Simulation summary

wurtzite Al0.67Sc0.33N with Zn on 2.08% of the cation sites and O on 2.08% of the anion sites, zero stress, single Al31Sc16ZnN47O SQS, homogeneous polarization switching via the nonpolar h-BN-like phase; DFT-PBEsol; half the switched polarization along c 105.7 μC cm⁻²
O-doped wurtzite AlN with O on 6.25% of anion sites and charge-compensating vacancies on 2.08% of cation sites, (0001) film at +2% biaxial strain, Al47N45O3 cell, uniform polarization reversal through the layered hexagonal structure; DFT-PBEsol; half the switched polarization along c 119.6 μC cm⁻²
wz-GaN with a cation-site Gd concentration of 33.3%, uniform switching path through layered-hexagonal, (0001) film, ε_biax = +3%, one quasirandom Ga32Gd16N48 cell; r2SCAN+rVV10; half the switched polarization along c 93.0 μC cm⁻²; mean anion displacement relative to the cations 1.027 Å; effective charge of an anion over its travel -3.13 e